Calculated properties

At the PBE0-D3(BJ)//ωB97X-D3(BJ) level, the gas-phase dissociative electron attachment e⁻ + GeMe3(dmp) → GeMe2(dmp) + CH3⁻ (dmp: 3-dimethylaminopropyl) (remark: not checked against measurements) shows a thermodynamic threshold (T = 0 K) of 3.35 eV. According to ωB97M-V//ωB97X-D3(BJ), the gas-phase dissociative ionization e⁻ + Y(OH)(OiPr)2 → Y(OiPr)2 + OH⁺ + 2 e⁻ (remark: not checked against measurements) has a thermodynamic threshold (T = 0 K) of 18.30 eV. According to ωB97M-V//ωB97X-D3(BJ), the gas-phase dissociative electron attachment e⁻ + Si(OMe)3(Me-amd) → Si(OMe)3 + Me-amd⁻ (Me-amd: N,N'-dimethylacetamidinato) (remark: not checked against measurements) has a thermodynamic threshold (T = 0 K) of 2.83 eV. At the CCSD(T)//ωB97X-D3(BJ) level, the gas-phase ion-pair formation e⁻ + Y(NMe2)2(OH) → Y(NMe2)(OH)⁺ + NMe2⁻ + e⁻ (remark: not checked against measurements) shows a thermodynamic threshold (T = 0 K) of 8.46 eV. At the PBE0-D3(BJ)//ωB97X-D3(BJ) level, the gas-phase dissociative ionization e⁻ + BMe2(dmae) → BMe2 + dmae⁺ (rearranged) + 2 e⁻ (dmae: 2-dimethylaminoethoxo) (remark: not checked against measurements) shows a thermodynamic threshold (T = 0 K) of 10.49 eV. According to r²SCAN-D4//ωB97X-D3(BJ), the gas-phase dissociative electron attachment e⁻ + CoCp(vtms) → Co(vtms)⁻ + Cp (vtms: vinyltrimethylsilane) (remark: not checked against measurements; a ground state's spin is unsure) has a thermodynamic threshold (T = 0 K) of 3.32 eV. At the PBE0-D3(BJ)//ωB97X-D3(BJ) level, the gas-phase ion-pair formation e⁻ + VEt3(OH) → VEt3⁺ (rearranged) + OH⁻ + e⁻ (remark: not checked against measurements) shows a thermodynamic threshold (T = 0 K) of 8.88 eV. According to CCSD(T)//ωB97X-D3(BJ), the gas-phase dissociative electron attachment e⁻ + InMe3(NHMe2) → InMe2(NHMe2) + CH3⁻ (remark: not checked against measurements) has a thermodynamic threshold (T = 0 K) of 2.81 eV. According to PBE0-D3(BJ)//ωB97X-D3(BJ), the gas-phase dissociative ionization e⁻ + TiCl3(hfac) → TiCl3 + hfac⁺ (rearranged) + 2 e⁻ (hfac: hexafluoroacetylacetonato) (remark: not checked against measurements) has a thermodynamic threshold (T = 0 K) of 13.73 eV. At the CCSD(T)//ωB97X-D3(BJ) level, the gas-phase dissociative electron attachment e⁻ + CoCp(PH3) → Co(PH3)⁻ (rearranged) + Cp (remark: not checked against measurements; some of this molecule's thresholds have a large triples correction) shows a thermodynamic threshold (T = 0 K) of 3.21 eV. According to r²SCAN-D4//ωB97X-D3(BJ), the gas-phase DEA channel BCl2(NiPr2) + e⁻ → BCl2 + NiPr2⁻ (remark: not checked against measurements) has a thermodynamic threshold (T = 0 K) of 4.13 eV. According to r²SCAN-D4//ωB97X-D3(BJ), the gas-phase dissociative ionization e⁻ + BMe2(NiPr2) → BMe2⁺ + NiPr2 + 2 e⁻ (remark: not checked against measurements) has a thermodynamic threshold (T = 0 K) of 10.79 eV.